Calculated properties

ordered Ga0.75Al0.25As0.25Sb0.75 in R3m (+1.5% biaxial strain in the (0001) plane) was studied in PET-MAD-S 1.6+D3(BJ) (machine-learned potential), where its volume equals 27.5 A^3/atom.
Within PBE+U, Mn2Se3O8 in C2/c is found to have a volume of 16.7 A^3/atom.
Within PBEsol, ordered Hf0.25Ti0.75O2 in Cmmm (+1.5% biaxial strain in the (010) plane, other dimensions held) (remark: doubtful) is found to have an elastic strain energy of 8.974 meV atom⁻¹.
La2ScLuO6 in Pm (-1% uniaxial strain along [001]) was studied in PBE, where its elastic strain energy equals 0.595 meV atom⁻¹ and its axial stress under uniaxial loading (tensile positive) equals -1.180 GPa.
CsRbSnF6 in P-3m1 (P-3m1 order with 100% unlike pairs) was studied in LDA, where its calculated energy gap equals 5.59 eV.
the strontium cadmium iridium oxide Sr3CdIrO6 in R-3c (+1.6% biaxial strain in the (0001) plane) was studied in HSEsol, where its net magnetic moment μ equals 0.09 μB per atom.
Within HSE06@PBE, a sheet of Mo2S3Se is found to have a calculated energy gap of 2.14 eV.
Ta3VO10 in Pm (at 3 GPa) was studied in WC (remark: doubtful), where its electron effective mass equals 1.58 m_0.
Within PBE0, ordered Sn0.25Ge0.75Se in Pm (-3% biaxial strain in the (001) plane) (remark: doubtful: the step to a band edge, which was taken from another method's bands, may not hold here) is found to have a calculated minimum direct band gap of 1.490 eV.
the silver scandium selenide AgScSe2 in P4/mmm was studied in PBE, where its formation energy equals -0.94 eV/atom.
zinc silicon nitride (ZnSiN2) in P3m1 was studied in r²SCAN+D3(BJ), where its harmonic mean of the directional hole effective masses equals 0.749 m_0.
Mn3Ni3SbP2 in P-6 (+2.4% biaxial strain in the (0001) plane) was studied in MACE-MPA-0 (machine-learned potential), where its volume equals 13.1 A^3/atom.
Within GFN1-xTB (tight binding), ordered NiGe0.25Si0.75 in Pm (remark: doubtful: it relaxed to a cell whose proportions differ from the given one's by over 8%) is found to have a lowest zone-centre optic mode frequency (negative when imaginary) of 77.28 cm-1.
Within HSE06, ordered Sc0.5Ga0.5N in P4/mmm is found to have a calculated energy gap of 0.68 eV.
ordered Sr0.5Ca0.5ZrO3 in Imm2 was studied in revPBE, where its calculated energy gap equals 3.86 eV.
the tungsten rhenium telluride WReTe4 in P21/m was studied in rev-vdW-DF2, where its DOS within ~0.4 eV of E_F equals 0.433 states/eV per atom.
Within PBE, corundum V2O3 in R-3c is found to have a net magnetic moment μ of 0.44 μB per atom.
ordered W0.5Mo0.5Se1.5Te0.5 in P3m1 (+2% biaxial strain in the (0001) plane) was studied in HSE06, where its calculated energy gap equals 0.31 eV.
Within GLLB-SC, ordered LiCl0.8Br0.2 in Immm (+2.4% biaxial strain in the (010) plane, other dimensions held) is found to have a calculated energy gap of 9.11 eV.
TaNbCo3Ga in P-6m2 was studied in PET-OMat-S (machine-learned potential), where its c44 equals 61.55 GPa.
Within SCAN, h-MgO in P63/mmc is found to have a lowest zone-centre optic mode frequency (negative when imaginary) of 291.3 cm-1.
ordered Sn0.5Si2.5C in Cm (+1.5% biaxial strain in the (001) plane) was studied in PBE, where its volume equals 17.0 A^3/atom.
Within PBE, ordered Ba0.5Sr0.5RuO3 in Amm2 (-0.5% biaxial strain in the (010) plane) is found to have a DOS within ~0.2 eV of E_F of 0.646 states/eV per atom, an elastic strain energy of 0.673 meV atom⁻¹ and a half-trace of the in-plane stress tensor (compression negative) of -1.736 GPa.
Within PBEsol, BaCl2 in P-62m (-0.5% uniaxial strain along [11-20]) is found to have a lowest zone-centre optic mode frequency (negative when imaginary) of 42.02 cm-1.